compound & symmetry & case & theory & remark & substitution energy [eV] \\
\hline
PtPd$_{3}$ & P$\bar{6}$m2 & Ir atom occupying a Pt lattice site (Ir$_\text{Pt}$), 1/9 substitution & PBEsol & - & 0.37 \\
TiS2 & I41/amd & Al substituting for Ti, 1 in 8 & LAK & doubtful: it includes the strain energy of another functional's geometry & 2.39 \\
Nb2W2SeTe7 & P3m1 & Bi substituting for Te (site 6 of 7), 1 in 21 & LDA & doubtful: it includes the strain energy of another functional's geometry & 1.40 \\
NaAgCl$_{6}$ & P$\bar{1}$ & Br atom occupying a Cl lattice site (Br$_\text{Cl}$) (3-fold site), 1/24 substitution & r2SCAN+rVV10 & doubtful: it includes the strain energy of another functional's geometry & 0.18 \\
Ti2Ni & Fd-3m & As substituting for Ni, 1 in 8 & PBEsol & - & -1.15 \\
Ga$_{6}$Al$_{2}$NP$_{7}$ & R3m & S atom occupying a P lattice site (S$_\text{P}$) (site 3 of 7), 1/21 substitution & PBEsol & doubtful: it relaxed to a cell whose proportions differ from the given one's by over 8% & 0.04 \\
AuCu$_{6}$Sn$_{5}$ & P$\bar{6}$m2 & Mn atom occupying a Cu lattice site (Mn$_\text{Cu}$) (site 1 of 3), 1/18 substitution & PBEsol & - & 0.58 \\
NaCl-type CdSe & - & Au atom occupying a Cd lattice site (Au$_\text{Cd}$), 1/16 substitution & MS1 & doubtful: it includes the strain energy of another functional's geometry & 1.18 \\
TiNb$_{2}$C$_{2}$ & C2/c & Si atom occupying a C lattice site (Si$_\text{C}$), 1/12 substitution & PBEsol & - & 3.24 \\
Cd$_{4}$Hg$_{2}$S$_{3}$Se$_{3}$ & Pmm2 & I atom occupying a Se lattice site (I$_\text{Se}$) (site 1 of 3), 1/6 substitution & HSE06 & doubtful: it includes the strain energy of another functional's geometry & 1.31 \\
Au & Fm-3m & Zr substituting for Au, 1 in 27 & PBEsol & doubtful & -1.59 \\
eulytine-type Bi$_{4}$Ge$_{3}$O$_{12}$ & - & Ti atom occupying a Bi lattice site (Ti$_\text{Bi}$), 1/8 substitution & MACE-MPA-0 (machine-learned potential) & - & -3.28 \\
hexagonal LiO & - & Fe atom occupying a Li lattice site (Fe$_\text{Li}$) (site 1 of 2), 1/36 substitution & r2SCAN+rVV10 & - & 3.01 \\
TaVGe & P$\bar{6}$2m & Cr atom occupying a vanadium lattice site (Cr$_\text{V}$), 1/9 substitution & HSE06 & doubtful: it includes the strain energy of another functional's geometry & 1.18 \\
AgAlTe2 & I-42d & Cd substituting for Al, 1 in 8 & LDA & - & 0.98 \\
Hf$_{3}$Zr$_{2}$Se$_{6}$Te$_{4}$ & P3m1 & Ta atom occupying a Zr lattice site (Ta$_\text{Zr}$) (site 1 of 2), 1/6 substitution & rVV10 & - & 2.00 \\